| compound | system | method | remark | result |
|---|---|---|---|---|
| bare Ru(0001) surface | reaction Ta(NtBu)(NMe2)3 → Ta(NtBu)(NMe2)2* + NMe2* (Ta(NtBu)(NMe2)3 = (tert-butylimido)tris(dimethylamido)tantalum) at a full inhibitor layer of aniline (bound by aniline → C6H6N* + ½ H2; 1.9 per nm²), less one molecule per cell,, 1.57 nm² surface unit cell | r2SCAN+rVV10 | - | Ta–N distance between the reacting atoms in the transition state 2.61 Å; Ta–Ru distance between the reacting atoms in the transition state 2.65 Å; N–Ru distance between the reacting atoms in the transition state 2.19 Å |
| bare W(110) | reaction Ta(NMe2)5 → Ta(NMe2)4* + NMe2* (Ta(NMe2)5 = pentakis(dimethylamido)tantalum) at a full inhibitor layer of butanethiol (bound by BuSH → C4H9* + S* + ½ H2; 2.7 per nm²), 1.48 nm² cell | r2SCAN+rVV10 | an unconfirmed saddle; the inhibitors move aside, over an unknown barrier | Ta–N distance between the reacting atoms in the transition state 3.01 Å; N–W distance between the reacting atoms in the transition state 2.34 Å |